DFT results

Q: What does RPBE//rev-vdW-DF2 give for the reaction CoCp2* → Co(cyclo[CCHCHCHCH])(Cp)* + H* on Co/Si-terminated CoSi(100) precovered with 1.9 (Cp) per nm² (periodic surface cell of 1.56 square nanometres) (remark: any barrier to entering the layer is left out)?
A: The saddle-point energy with respect to the gaseous reactant is 0.50 eV.